Calculated properties

## β-silicon nitride, Hf<sub>Si</sub>-Ge<sub>Si</sub>, overall spin moment 0 μB when the defect charge is 0, 1 μB when it is -1
hybrid DFT (HSE06) results
remark: one charge is never the lowest (negative U); the pair isn't bound at some charges; such values missed their lab check
full width at half maximum of the emission band at 0 K for hole capture at charge -1: 0.58 eV

## baddeleyite-type hafnium oxide, La<sub>Hf</sub>-C<sub>O</sub>, O site surrounded by 4 Hf atoms averaging 2.20 Å away, m<sub>tot</sub>(q = -1) = 0 μB, m<sub>tot</sub>(q = -2) = 1 μB, q = -2 not in its ground-state configuration
DD-r2SCAN results
remark: a lower electronic state was found; the host also self-traps holes; such values missed their lab check
full width at half maximum of the emission band at 0 K for hole capture at charge -2: 0.44 eV

## rutile TiO2 (P42/mnm), Cr on Ti's site, net spin 2 μB at charge 0 and 3 μB at charge -1
DD-r2SCAN results
remark: depends on the cell's size; such values missed their lab check
0 K emission peak width (FWHM) for capture of a CBM electron by the 0 charge state: 0.52 eV

## AlN (aluminum nitride), point defect N<sub>i</sub>, overall spin moment 1 μB when the defect charge is -2, 0 μB when it is -3
DD-r2SCAN results
remark: one charge is never the lowest (negative U); such values missed their lab check
full width at half maximum of the emission band at 0 K for hole capture at charge -3: 0.64 eV

## α-beryllium oxide, point defect Va<sub>O</sub>, overall spin moment 0 μB when the defect charge is 0, 1 μB when it is -1
DD-r2SCAN results
remark: one charge is never the lowest (negative U); such values missed their lab check
full width at half maximum of the emission band at 0 K for hole capture at charge -1: 0.93 eV

## ordered Hf<sub>0.5</sub>Zr<sub>0.5</sub>O<sub>2</sub> (Pc, #7), point defect Va<sub>Hf</sub>, overall spin moment 1 μB when the defect charge is -3, 0 μB when it is -4
DD-r2SCAN results
remark: one charge is never the lowest (negative U); such values missed their lab check
0 K emission peak width (FWHM) for capture of a CBM electron by the -3 charge state: 0.61 eV

## Ge (germanium), point defect Pd<sub>Ge</sub>, overall spin moment 0 μB when the defect charge is 0, 1 μB when it is -1
DFT (r2SCAN) results
remark: the spin is unsure; such values missed their lab check
full width at half maximum of the emission band at 0 K for hole capture at charge -1: 0.04 eV

## theta-alumina (C2/m, #12), point defect Va<sub>Al</sub>, Al site surrounded by 4 O atoms averaging 1.77 Å away, m<sub>tot</sub>(q = -1) = 2 μB, m<sub>tot</sub>(q = -2) = 1 μB, q = -1 not in its ground-state configuration
hybrid DFT (HSE06) results
remark: such values missed their lab check
0 K emission peak width (FWHM) for capture of a CBM electron by the -1 charge state: 0.74 eV

## CuAu-I ordered In<sub>0.5</sub>Ga<sub>0.5</sub>As, point defect Ag<sub>Ga</sub>, overall spin moment 0 μB when the defect charge is 0, 1 μB when it is -1
DD-r2SCAN results
remark: the spin is unsure; such values missed their lab check
0 K emission peak width (FWHM) for capture of a CBM electron by the 0 charge state: 0.07 eV
full width at half maximum of the emission band at 0 K for hole capture at charge -1: 0.07 eV

## monoclinic zirconia, point defect Zr<sub>i</sub>, overall spin moment 1 μB when the defect charge is +1, 0 μB when it is 0
hybrid DFT (HSE06) results
remark: the host also self-traps holes; such values missed their lab check
full width at half maximum of the emission band at 0 K for hole capture at charge 0: 0.44 eV

## hexagonal lanthanum oxide (P-3m1, #164), point defect Cr<sub>La</sub>, overall spin moment 1 μB when the defect charge is +2, 2 μB when it is +1
HISS results
remark: such values missed their lab check
0 K emission peak width (FWHM) for capture of a CBM electron by the +2 charge state: 0.56 eV

## InGaZnO<sub>4</sub> (IGZO) (P2/m, #10), N<sub>O</sub>-Li<sub>Zn</sub>, ordered cation arrangement, at the O site with 2 Ga and 2 Zn nearest neighbours, mean distance 2.03 Å, net magnetization 0 μB in charge state 0 and 1 μB in charge state -1, metastable structure in charge state 0
HISS results
remark: one charge is never the lowest (negative U); a lower electronic state was found; such values missed their lab check
0 K emission peak width (FWHM) for capture of a CBM electron by the 0 charge state: 0.51 eV

## C (Fd-3m), Mg on C's site next to a vacancy of C, net spin 2 μB at charge -2 and 1 μB at charge -3
DD-r2SCAN results
remark: an unsure charge correction; such values missed their lab check
0 K emission peak width (FWHM) for capture of a CBM electron by the -2 charge state: 0.15 eV
full width at half maximum of the emission band at 0 K for hole capture at charge -3: 0.15 eV

## rutile germanium dioxide, point defect Co<sub>Ge</sub>, overall spin moment 1 μB when the defect charge is 0, 0 μB when it is -1
DD-r2SCAN results
remark: a lower electronic state was found; such values missed their lab check
0 K emission peak width (FWHM) for capture of a CBM electron by the 0 charge state: 0.57 eV
full width at half maximum of the emission band at 0 K for hole capture at charge -1: 0.55 eV

## 4H-silicon carbide, Va<sub>Si</sub>-Ti<sub>Si</sub>, one Si(h) and one Si(k) site, total magnetic moment 2 μB in charge state 0 and 3 μB in charge state -1, metastable configuration for charge 0
DD-r2SCAN results
remark: the same atoms are lower as another defect; may be a broken-symmetry spin state; the spin is unsure; the pair isn't bound at some charges; such values missed their lab check
0 K emission peak width (FWHM) for capture of a CBM electron by the 0 charge state: 0.33 eV
full width at half maximum of the emission band at 0 K for hole capture at charge -1: 0.35 eV

## MgO (Fm-3m), Re on Mg's site, net spin 2 μB at charge +3 and 3 μB at charge +2
DD-r2SCAN results
remark: such values missed their lab check
0 K emission peak width (FWHM) for capture of a CBM electron by the +3 charge state: 0.78 eV

## GaP (gallium phosphide), point defect Ir<sub>Ga</sub>, total spin moment of 0 μB in the 0 charge state and 1 μB in the -1 charge state, with a metastable structure in the -1 charge state
DFT (r2SCAN) results
remark: the spin is unsure; such values missed their lab check
0 K emission peak width (FWHM) for capture of a CBM electron by the 0 charge state: 0.12 eV
full width at half maximum of the emission band at 0 K for hole capture at charge -1: 0.13 eV

## GaAs (gallium arsenide), H<sub>i</sub>-As<sub>Ga</sub>, total spin moment of 0 μB in the +1 charge state and 1 μB in the 0 charge state, with a metastable structure in the +1 charge state
DD-r2SCAN results
remark: one charge is never the lowest (negative U); such values missed their lab check
0 K emission peak width (FWHM) for capture of a CBM electron by the +1 charge state: 0.13 eV
full width at half maximum of the emission band at 0 K for hole capture at charge 0: 0.12 eV

## GaN (gallium nitride), Va<sub>Ga</sub>-Be<sub>Ga</sub>, total spin moment of 3 μB in the -1 charge state and 2 μB in the -2 charge state, with a metastable structure in the -2 charge state
DD-r2SCAN results
remark: the spin is unsure; such values missed their lab check
full width at half maximum of the emission band at 0 K for hole capture at charge -2: 0.36 eV

## α-quartz silica (P3<sub>2</sub>21, #154), Va<sub>O</sub>-C<sub>O</sub>, overall spin moment 1 μB when the defect charge is +1, 2 μB when it is 0
DD-r2SCAN results
remark: the spin is unsure; a lower electronic state was found; such values missed their lab check
full width at half maximum of the emission band at 0 K for hole capture at charge 0: 0.76 eV

## Si (silicon), Si<sub>i</sub>-Sb<sub>Si</sub>, overall spin moment 1 μB when the defect charge is 0, 0 μB when it is -1
hybrid DFT (HSE06) results
remark: it has rearranged away from the named sites; such values missed their lab check
0 K emission peak width (FWHM) for capture of a CBM electron by the 0 charge state: 0.06 eV
full width at half maximum of the emission band at 0 K for hole capture at charge -1: 0.07 eV

## CdTe (cadmium telluride), point defect Pb<sub>Cd</sub>, overall spin moment 1 μB when the defect charge is +1, 0 μB when it is 0
DD-r2SCAN results
remark: such values missed their lab check
0 K emission peak width (FWHM) for capture of a CBM electron by the +1 charge state: 0.14 eV
full width at half maximum of the emission band at 0 K for hole capture at charge 0: 0.12 eV

## zinc-blende ZnS (F-43m, #216), point defect P<sub>S</sub>, overall spin moment 1 μB when the defect charge is +2, 0 μB when it is +1
HISS results
remark: one charge is never the lowest (negative U); such values missed their lab check
0 K emission peak width (FWHM) for capture of a CBM electron by the +2 charge state: 0.28 eV

## tetragonal SrTiO3 (I4/mcm), Ni on Ti's site, net spin 1 μB at charge -1 and 2 μB at charge -2
hybrid DFT (HSE06) results
remark: one charge is never the lowest (negative U); a lower electronic state was found; depends on the cell's size; may include a distortion of the host itself; such values missed their lab check
0 K emission peak width (FWHM) for capture of a CBM electron by the -1 charge state: 0.61 eV